At the optB88-vdW//rev-vdW-DF2 level, NH2NH adsorbed on (CH3)3CN-precovered Mo(321) with 3.0 (CH3)3CN per nm² (slab cell with a surface area of 1.67 nm²) (remark: the same calculation in rev-vdW-DF2 missed its lab check on clean surfaces; the layer rearranges into a lower form than its reference; the search may have missed a lower arrangement of the layer; the clean surface's cell may differ in width) shows a weakening of adsorption relative to the clean surface (positive if weaker) of 0.32 eV.
At the rev-vdW-DF2 level, atomic O adsorbed on Ru(10-15) precovered with 1.2 dmbd per nm² (1.69 nm² cell, dmbd: 2,3-dimethylbutadiene) (remark: this method missed its lab check on clean surfaces; the clean surface's cell may differ in width) shows a weakening of adsorption relative to the clean surface (positive if weaker) of -0.09 eV.
According to rev-vdW-DF2, HI adsorbed on Al-terminated RuAl(100) precovered with 5.6 I per nm² (1.07 nm² cell) (remark: this method missed its lab check on clean surfaces; an adsorbed state may be short-lived; it binds differently on the clean surface) has a weakening of adsorption relative to the clean surface (positive if weaker) of -0.13 eV.
At the r²SCAN+rVV10//rev-vdW-DF2 level, SiH3N(CH3)2 adsorbed on Ni/Si-terminated NiSi(111) precovered with 1.9 (Cp) per nm² (1.54 nm² cell) (remark: the same calculation in rev-vdW-DF2 missed its lab check on clean surfaces; an adsorbed state may be short-lived; it may split as it lands; the clean surface's cell may differ in width) shows a weakening of adsorption relative to the clean surface (positive if weaker) of 0.53 eV.
According to RPBE//rev-vdW-DF2, SiH3Cl adsorbed on Si-terminated CoSi2(111) precovered with 2.7 Me-amd per nm² (1.49 nm² cell, Me-amd: N,N'-dimethylacetamidinate) (remark: the same calculation in rev-vdW-DF2 missed its lab check on clean surfaces; the layer has a lower arrangement that the search missed; the clean surface's cell may differ in width) has a weakening of adsorption relative to the clean surface (positive if weaker) of 0.28 eV.
According to optB88-vdW//rev-vdW-DF2, SiH3N(CH3)2 adsorbed on Si-terminated NbSi2(10-12) precovered with 9.1 Cl per nm² (slab cell with a surface area of 1.53 nm²) (remark: the same calculation in rev-vdW-DF2 missed its lab check on clean surfaces; the surface itself rearranges; an adsorbed state may be short-lived; it may split as it lands; the layer has a lower arrangement that the search missed; the search may have missed a lower arrangement of the layer; may include a further rebuilding of the surface; it binds differently on the clean surface) has a weakening of adsorption relative to the clean surface (positive if weaker) of 0.90 eV.
At the rev-vdW-DF2 level, Si2Cl6 on Co/Si-terminated CoSi(100) with 6.8 preadsorbed Cl atoms/nm² (slab cell with a surface area of 1.17 nm²) (remark: this method missed its lab check on clean surfaces; an adsorbed state may be short-lived; it binds differently on the clean surface) shows a weakening of adsorption relative to the clean surface (positive if weaker) of 1.28 eV.
According to RPBE//rev-vdW-DF2, CHOH adsorbed on Rh(111) precovered with 1.9 (EtCp) per nm² (1.57 nm² cell) (remark: the same calculation in rev-vdW-DF2 missed its lab check on clean surfaces; the clean surface's cell may differ in width) has a weakening of adsorption relative to the clean surface (positive if weaker) of -0.12 eV.